Computed values

Ca0.5Pb0.5Zr0.5Ge0.5O3/LaAl0.5Sc0.5O3 heterojunction (substrate: Ca0.5Pb0.5Zr0.5Ge0.5O3(001)) by a dielectric-dependent hybrid with spin–orbit coupling (remark: this method failed a lab check: barrier for electrons) -> CBO (LaAl0.5Sc0.5O3 − Ca0.5Pb0.5Zr0.5Ge0.5O3) 0.867 eV
GaAs0.9375P0.0625/AlAs heterojunction (substrate: GaAs(001)) by HSE06 with spin–orbit coupling -> CBO (AlAs − GaAs0.9375P0.0625) 0.0507 eV, VBO (GaAs0.9375P0.0625 − AlAs) 0.566 eV, calculated band gap of GaAs0.9375P0.0625 1.35 eV, calculated band gap of AlAs 1.97 eV
NaSbO3/NaNbO3 heterojunction (substrate: SrTiO3(001)) by a dielectric-dependent hybrid with spin–orbit coupling (remark: this method failed a lab check: barrier for electrons) -> CBO (NaNbO3 − NaSbO3) 0.750 eV
Si0.3125Ge0.6875/Si0.75Ge0.25 heterojunction (substrate: Si0.75Ge0.25(001)) by HSE06 with spin–orbit coupling -> CBO (Si0.75Ge0.25 − Si0.3125Ge0.6875) -0.201 eV, VBO (Si0.3125Ge0.6875 − Si0.75Ge0.25) 0.450 eV, calculated band gap of Si0.3125Ge0.6875 0.771 eV, calculated band gap of Si0.75Ge0.25 1.02 eV
Ca0.5Pb0.5GeO3/NaSbO3 on LSAT(001) by a dielectric-dependent hybrid with spin–orbit coupling (remark: this method failed a lab check: barrier for electrons) -> CBO (NaSbO3 − Ca0.5Pb0.5GeO3) -0.0682 eV
In0.375Ga0.625N/In0.125Ga0.875N heterojunction (substrate: In0.375Ga0.625N(10−10)) by HSE06 with spin–orbit coupling -> CBO (In0.125Ga0.875N − In0.375Ga0.625N) 0.402 eV, calculated band gap of In0.375Ga0.625N 1.88 eV, calculated band gap of In0.125Ga0.875N 2.26 eV
Si0.28125Ge0.71875/Si on Si0.875Ge0.125(001) by HSE06 with spin–orbit coupling -> CBO (Si − Si0.28125Ge0.71875) -0.337 eV, VBO (Si0.28125Ge0.71875 − Si) 0.694 eV, calculated band gap of Si0.28125Ge0.71875 0.690 eV, calculated band gap of Si 1.05 eV
ZnO/Cd0.25Zn0.75O heterojunction (substrate: ZnO(10−10)) by HSE06 with spin–orbit coupling -> CBO (Cd0.25Zn0.75O − ZnO) -0.520 eV, calculated band gap of ZnO 2.47 eV, calculated band gap of Cd0.25Zn0.75O 1.92 eV
In0.8125Ga0.1875As/In0.5625Ga0.4375As heterojunction (substrate: In0.5625Ga0.4375As(001)) by HSE06 with spin–orbit coupling -> CBO (In0.5625Ga0.4375As − In0.8125Ga0.1875As) 0.0974 eV, VBO (In0.8125Ga0.1875As − In0.5625Ga0.4375As) 0.0757 eV, calculated band gap of In0.8125Ga0.1875As 0.423 eV, calculated band gap of In0.5625Ga0.4375As 0.596 eV
GaAs0.875Sb0.125/In0.5Al0.5P heterojunction (substrate: GaAs(001)) by HSE06 with spin–orbit coupling -> CBO (In0.5Al0.5P − GaAs0.875Sb0.125) 0.172 eV, VBO (GaAs0.875Sb0.125 − In0.5Al0.5P) 0.971 eV, calculated band gap of GaAs0.875Sb0.125 1.06 eV, calculated band gap of In0.5Al0.5P 2.20 eV
GaAs0.25Sb0.75/AlAs heterojunction (substrate: In0.3125Ga0.6875As(110)) by HSE06 with spin–orbit coupling -> CBO (AlAs − GaAs0.25Sb0.75) 0.0601 eV, VBO (GaAs0.25Sb0.75 − AlAs) 1.35 eV, calculated band gap of GaAs0.25Sb0.75 0.480 eV, calculated band gap of AlAs 1.90 eV
GaAs0.125Sb0.875/AlAs heterojunction (substrate: Al0.4375Ga0.5625As0.625Sb0.375(110)) by HSE06 with spin–orbit coupling -> CBO (AlAs − GaAs0.125Sb0.875) 0.0866 eV, VBO (GaAs0.125Sb0.875 − AlAs) 1.38 eV, calculated band gap of GaAs0.125Sb0.875 0.378 eV, calculated band gap of AlAs 1.85 eV
In0.125Ga0.875Sb/AlAs0.375Sb0.625 heterojunction (substrate: In0.75Ga0.25As(001)) by HSE06 with spin–orbit coupling -> CBO (AlAs0.375Sb0.625 − In0.125Ga0.875Sb) 0.161 eV, VBO (In0.125Ga0.875Sb − AlAs0.375Sb0.625) 0.797 eV, calculated band gap of In0.125Ga0.875Sb 0.531 eV, calculated band gap of AlAs0.375Sb0.625 1.49 eV
In0.4375Ga0.5625As/AlAs on In0.375Ga0.625As(001) by HSE06 with spin–orbit coupling -> CBO (AlAs − In0.4375Ga0.5625As) 0.541 eV, VBO (In0.4375Ga0.5625As − AlAs) 0.489 eV, calculated band gap of In0.4375Ga0.5625As 0.723 eV, calculated band gap of AlAs 1.75 eV
In0.5625Ga0.4375As/In0.1875Al0.8125As0.75Sb0.25 heterojunction (substrate: InP(001)) by HSE06 with spin–orbit coupling -> CBO (In0.1875Al0.8125As0.75Sb0.25 − In0.5625Ga0.4375As) 0.904 eV, VBO (In0.5625Ga0.4375As − In0.1875Al0.8125As0.75Sb0.25) 0.127 eV, calculated band gap of In0.5625Ga0.4375As 0.601 eV, calculated band gap of In0.1875Al0.8125As0.75Sb0.25 1.63 eV